Calculated properties

[PBEsol] FePt2Ni2 (R3m, rhombohedral): shear sound speed (polycrystalline) = 2.668 km/s, θD from elastic constants = 380.2 K